crystal	symmetry	method	result
La2Pd3AuAs4	P-4m2	r2SCAN meta-GGA	⟨V_Bader⟩(La) 22.0 Å³; ⟨V_Bader⟩(Pd) 18.9 Å³; ⟨V_Bader⟩(Au) 21.8 Å³; ⟨V_Bader⟩(As) 19.8 Å³
Ca3YSn12	P4/mmm	r2SCAN meta-GGA	⟨V_Bader⟩(Ca) 14.4 Å³; ⟨V_Bader⟩(Y) 17.3 Å³; ⟨V_Bader⟩(Sn) 30.2 Å³